Simulation summary

Task: estimate the DFT (LDA) result for a two-dimensional (2D) nanosheet of AuHO2 (uniaxial strain of +1.5% parallel to the shortest primitive vector) (remark: doubtful).
Answer: CBM depth below vacuum 5.03 eV

Task: estimate the DFT (r2SCAN) result for MoVTaO8 (Cm).
Answer: atomic volume 13.3 Å3/atom

Q: What does DFT (PBEsol) give for Pb2AsVO6 (P4/mmm)?
A: The electronic density of states at the Fermi level N(E_F) is 0.244 states/eV per atom, the spin polarization around the Fermi energy is 63.19 % and the largest atomic spin magnetic moment is 0.837 μ_B.

Q: What does rev-vdW-DF2 give for magnesium metastannate (R3m) (-1% equibiaxial strain in (0001))?
A: The strain energy is 3.323 meV/atom and the mean biaxial stress (tension positive) is -3.729 GPa.

Task: estimate the DFT (PBE) result for a sheet of Hf2SSe3 (+6% biaxial strain in its plane).
Answer: strain energy 67.57 meV/atom and average in-plane stress (tensile positive) 3.940 N/m

Task: estimate the DFT (PBE) result for AlInO3 (R3m).
Answer: frequency of the lowest Γ-point optical mode (negative values denote imaginary frequencies) 176.6 cm^-1, ε_∞ (isotropic average) 4.030, directionally averaged long-wavelength refractive index 2.007 and birefringence Δn (n_e − n_o) -0.065

Task: estimate the DFT (PBE) result for Pb3Ag (Pm-3m).
Answer: atomic volume 28.5 Å3/atom

Q: What does MACE-MPA-0 (machine-learned potential) give for AlSc3O6 (Cm) (remark: without LO-TO splitting)?
A: The highest Γ-point phonon frequency is 674 cm^-1.

Task: estimate the WC result for CuInSe2 (P-4m2) (+2% biaxial strain in the (001) plane).
Answer: strain energy 3.363 meV/atom and mean biaxial stress (tension positive) 1.183 GPa

Task: estimate the DFT (PBE) result for aluminum orthotantalate (Pnc2) (remark: doubtful: it includes the strain energy of another functional's geometry).
Answer: enthalpy of formation -3.00 eV per atom

Task: estimate the PET-OMAD-S+D3(BJ) (machine-learned potential) result for ordered W0.5Mo0.5Se2 (P-6m2) (under biaxial strain of +2.25% in the (0001) plane, other dimensions fixed).
Answer: frequency of the lowest Γ-point optical mode (negative values denote imaginary frequencies) 28.53 cm^-1

Q: What does WC give for AlGaAsSb (Pm)?
A: The atomic volume is 26.3 Å3/atom.

Q: What does DFT (PBEsol) give for TiZr2HfO8 (P-42m) (under uniaxial strain of -1.5% in the [001] direction)?
A: The a-axis length is 5.068 Å, the lattice constant c is 4.958 Å, the theoretical density is 6.999 g/cc, the average nearest-neighbor distance is 1.980 Å, the minimum first-shell distance around Zr is 2.104 Å and the d_max from Zr to its first coordination shell is 2.292 Å.

Task: estimate the DFT (LDA) result for HfNbC2 (Fd-3m).
Answer: D(E) averaged from about 0.4 eV below to about 0.4 eV above E_F 0.303 states/eV per atom and ΔE vs. R-3m order -0.467 meV/atom

Q: What does Tersoff (force field) give for GeSi11 (Pmm2) (under uniaxial strain of +3% in the [010] direction) (remark: without LO-TO splitting)?
A: The highest Γ-point phonon frequency is 526 cm^-1.

Q: What does SevenNet-l3i5 (machine-learned potential) give for ordered Sn0.25Si0.75O2 (C2)?
A: The frequency of the lowest Γ-point optical mode (negative values denote imaginary frequencies) is 59.62 cm^-1.

Q: What does DFT (LDA) give for ScBN2 (P-6m2)?
A: The D(E) averaged from about 0.4 eV below to about 0.4 eV above E_F is 0.281 states/eV per atom.

Q: What does PET-OMat-S+D3(BJ) (machine-learned potential) give for CuAu-ordered GaP0.5As0.5 (under uniaxial strain of +0.5% in the [001] direction)?
A: The atomic volume is 21.5 Å3/atom.

Task: estimate the PET-OMat-S (machine-learned potential) result for AlIn7P3Sb5 (P3m1).
Answer: elastic tensor component C44 16.82 GPa

Q: What does MACE-MPA-0 (machine-learned potential) give for Li4SbVO6 (C2)?
A: The Voigt–Reuss–Hill shear modulus is 48.11 GPa, the E_VRH is 122.9 GPa, the Poisson's ratio (Voigt–Reuss–Hill average) is 0.277, the longitudinal acoustic velocity (polycrystalline average) is 6.077 km s⁻¹, the transverse sound velocity v_t of the polycrystalline aggregate is 3.373 km s⁻¹ and the Debye temperature from elastic constants is 524.5 K.

Q: What does DFT (LDA) give for cadmium metastannate (R32) (remark: doubtful: it includes the strain energy of another functional's geometry)?
A: The enthalpy of formation is -1.73 eV per atom.

Task: estimate the revPBE result for Ru2BaP2 (I4/mmm).
Answer: D(E) averaged from about 0.2 eV below to about 0.2 eV above E_F 0.346 states/eV per atom

Q: What does GFN1-xTB (tight binding) give for Ge5Si (Imm2)?
A: The atomic volume is 23.9 Å3/atom.

Q: What does DFT (PBEsol) give for γ-tungstia (under uniaxial strain of +2% in the [010] direction)?
A: The strain energy is 0.980 meV/atom and the axial stress under uniaxial loading (tensile positive) is 1.153 GPa.

Task: estimate the DFT (PBEsol) result for Ta2W3CN4 (Amm2).
Answer: theoretical density 15.77 g/cc, average nearest-neighbor distance 2.190 Å, a-axis length 2.852 Å, lattice parameter b 2.893 Å, lattice constant c 25.05 Å and avg. NN distance at the W site (6 neighbors) 2.188 Å

Task: estimate the DFT (r2SCAN) result for ZrSnO3 (Pm-3m) (starting symmetry: Pmmm).
Answer: E − E(Pm-3m) 0.00 meV/atom

Q: What does DFT (r2SCAN) give for ordered Hf0.25Ti0.75O2 (Immm) (under biaxial strain of +3.6% in the (001) plane, other dimensions fixed)?
A: The average nearest-neighbor distance is 2.008 Å, the minimum first-shell distance around Ti is 1.990 Å and the d_max from Ti to its first coordination shell is 2.064 Å.

Task: estimate the DFT (PBE) result for cubic vanadium(IV) carbide (P = 12 GPa) (remark: without LO-TO splitting).
Answer: highest Γ-point phonon frequency 581 cm^-1

Q: What does r2SCAN+rVV10 give for MnCl2 (C2/m)?
A: The Voigt–Reuss–Hill shear modulus is 12.70 GPa, the E_VRH is 32.47 GPa, the largest atomic spin magnetic moment is 4.438 μ_B and the Poisson's ratio (Voigt–Reuss–Hill average) is 0.278.

Task: estimate the non-SCC DFTB (tight binding) result for silicon(IV) oxide (P3121) (+1.2% equibiaxial strain in (0001)).
Answer: strain energy 0.841 meV/atom and mean biaxial stress (tension positive) 0.883 GPa

Q: What does PBE+D3(BJ) give for 2H-stannic sulfide (P-3m1)?
A: The theoretical density is 4.495 g/cc, the average nearest-neighbor distance is 2.582 Å, the a-axis length is 3.667 Å, the lattice constant c is 5.800 Å and the avg. NN distance at the Sn site (6 neighbors) is 2.582 Å.
Measurements on it find a density of 4.5 g/cm³ (hexagonal) and a = 3.64 Å (hP3).

Task: estimate the AM05 result for rutile titanium(IV) oxide (strained +3.6% in shear between [110] and [001]).
Answer: hole conductivity effective mass (directional harmonic mean) 3.944 m_e, strain energy 4.979 meV/atom and shear stress 4.253 GPa
As measured, unstrained TiO2 (anatase, I41/amd) has a hole mass of 0.8 m_e.